First-principles data

* GaPdRhUGe (space group P4/nmm, tetragonal): r²SCAN (remark: the magnetic order is undecided) net magnetic moment μ 0.6 μB per atom
* Re2Lu2Si2C (space group C2/m, monoclinic): r²SCAN formation energy per atom -0.7 eV per atom
* Fe2LiN2 (space group P-4m2, tetragonal): r²SCAN volume per atom 10 Å^3/atom
* Tl4CsF5 (space group P21/m, monoclinic): r²SCAN optical dielectric constant 3.33, frequency of the lowest Γ-point optical mode 8 cm^-1, highest zone-centre phonon wavenumber with the longitudinal-optical (LO) correction 323 cm^-1
* Pb3Tl2Se4 (space group P-3m1, trigonal): r2SCAN+rVV10 density 8.35 g/cm3, energy relative to competing phases 1 meV atom⁻¹, crystal binding energy relative to isolated atoms 3.35 eV per atom
* Sm3CBi (space group Pm-3m, cubic), U: 8, valence: 3: r2SCAN+U, with Sm³⁺ and U = 8 eV energy gap Eg including the 4f states at the r2SCAN+U level 0.00 eV
* KNbC3N3 (space group P-3m1, trigonal): r²SCAN density 2.48 g/cm3, energy relative to competing phases 529 meV atom⁻¹, crystal binding energy relative to isolated atoms 5.58 eV per atom
* γ-Be2BO3F: r²SCAN density 2.24 g/cm3, energy relative to competing phases -61 meV atom⁻¹, crystal binding energy relative to isolated atoms 6.32 eV per atom